First-principles data

DFT (PBE) predicts that CoNi$_2$WO$_6$ (R3, No. 146) (at 6 GPa) has a lattice constant a of 4.999 Å, a lattice constant c of 14.00 Å, a density of 7.501 g/cm³, a mean distance to the nearest neighbour of 1.944 Å, a shortest distance from W to its first shell of neighbours of 1.895 Å and a longest distance from W to its first shell of neighbours of 2.005 Å.